Within HSE06 on r²SCAN geometries, a Zn atom (bonded to 4 O; 3.78 Å from the defect) at an O vacancy (charge +2; the missing O was bonded to 1 Ga and 3 Zn; nearest metals Zn at 2.1 Å, Zn at 2.6 Å, Zn at 2.7 Å, Ga at 2.9 Å and In at 3.5 Å) in InGaZnO4 in the amorphous phase (remark: such values missed their lab check; a learned potential made the glass) is found to have a zinc-67 quadrupolar coupling C_Q of 31.1 MHz.